{"compound": "La3In2Ga2", "space_group": "C2/m", "system": "(010) surface, 8.3 Å film", "method": "optB88-vdW", "density of states within about 0.2 eV of the Fermi level [states/eV per atom]": 0.994}
{"compound": "TaW2Mo", "space_group": "Imm2", "system": "(010) surface, 9.0 Å film", "method": "DFT-r2SCAN", "mean distance to the nearest neighbour [Å]": 2.704, "distance between the film's outermost nuclei [Å]": 6.793, "shortest distance between two atoms [Å]": 2.676}
{"compound": "β-TaNO", "space_group": "P2₁/c, #14", "system": "Cu_Ta center, on 1 of 8 sublattice sites", "method": "DFT-r2SCAN", "net spin moment of the cell [μB]": 2, "largest spin moment on one atom [μB]": 0.601}
{"compound": "LaPd₄Ge₂(001) surface", "space_group": "P4₂/mnm, #136", "system": "film 9.8 angstroms in thickness", "method": "DFT-PBEsol", "surface energy [J/m²]": 1.6}
{"compound": "RhGaSe₃", "system": "neutral Vac_Ga center in a sheet, 20-site supercell", "method": "PBEsol+SOC", "net spin moment of the cell [μB]": 0.966, "largest spin moment on one atom [μB]": 0.233, "largest orbital moment on one atom, in size [μB]": 0.016}
{"compound": "K₂Mg₂AsBi", "space_group": "P4mm, #99", "method": "PET-OMat-S (machine-learned potential)", "bulk modulus [GPa]": 22}
{"compound": "Al₄N₃P", "space_group": "Pm, #6", "system": "As_P center, on 1 of 4 sublattice sites", "method": "DD-r2SCANH", "computed widest gap near the Fermi level [eV]": 1.751, "computed gap between filled and empty levels [eV]": 1.751}
{"compound": "Cu₂ZnSnO₄", "space_group": "Pmm2, #25", "system": "Ga_Zn center, on 1 of 4 sublattice sites", "method": "DFT-r2SCAN", "density of states within about 0.4 eV of the Fermi level [states/eV per atom]": 0.138, "spin polarisation near the Fermi level [%]": -47.47, "net spin moment of the cell [μB]": 3.011, "largest spin moment on one atom [μB]": 0.626}